InGaS₃ in No. 160
functional: r2SCAN+rVV10
average in-plane electron effective mass: 0.20 mₑ